Simulation summary

Within r2SCAN+rVV10, the etch step (*O)3Si(CH3) + HCl(g) → (*O)2SiCl(CH3) + *OH (HCl breaking the Si-O back bond) on amorphous SiO2 with a surface Si-CH3 density of 4.1 nm⁻² (at the Si atom initially coordinated to three O at 1.62, 1.64 and 1.67 Å and one C at 1.85 Å, breaking the 1.62 Å bond, 1.45 nm² supercell) (remark: this method missed its lab check on barriers; a higher saddle may lie on the way; may include the release of crowding strain; one patch of a glass that a learned potential made; one site of one small amorphous model; the saddle covers only part of the step) is found to have an E(TS) − E(adsorbed reactants) of 1.20 eV, a ΔE‡ measured from the separated reactants of 0.88 eV and a backward activation energy E_a,b of 0.27 eV.
The reaction N-H* + MoO2Br2 → N-MoO2Br* + HBr on amorphous Si3N4 with 4.3 NH2 and 4.3 NH per 100 Å² of surface (A = 1.16 nm² per cell) was studied in rev-vdW-DF2//r2SCAN+rVV10 (remark: r2SCAN+rVV10 missed its lab check on barriers; its edge-sharing tetrahedra may be unusually reactive; one patch of a glass that a learned potential made; the slab has a lower form), where its E_TS − E_IS, with the adsorbed state as initial state (IS) equals 0.49 eV and its transition-state energy referenced to the reactants at infinite separation equals -0.85 eV.
The etch step (*Si)2(*SiH)Si(OH) + HCl(g) → (*Si)(*SiH)SiCl(OH) + *SiH (HCl breaking the Si-Si back bond) on OH/H-terminated Si(100)-(2×1), one OH and one H per dimer, with the OH groups all on one side of the row (surface area of 1.18 nm² per cell) was studied in ωB97M-V//r2SCAN+rVV10 with a CCSD(T) cluster correction (remark: r2SCAN+rVV10 missed its lab check on barriers; a lower path may exist), where its forward activation barrier starting from the adsorbed reactant equals 2.44 eV, its energy of the TS referenced to the separated reactants equals 2.00 eV and its activation barrier in the reverse direction equals 2.44 eV.
Within HSE06-D3(BJ)//r2SCAN+rVV10, the reaction SiH4(g) → SiH3* + H* (dissociative adsorption) at the two atoms of one dimer (bare Ge and bare Ge) on clean Si(001)-2×1 whose outermost atomic layer is Ge (A = 2.36 nm² per surface cell) (remark: r2SCAN+rVV10 missed its lab check on barriers) is found to have a surface reaction barrier from the adsorbed reactant, E_act of 0.62 eV, an apparent barrier referenced to separated reactants of 0.19 eV, a ΔE‡_rev of 1.86 eV and an overall reaction barrier, maximum energy rise from any state to a subsequent state of 0.62 eV.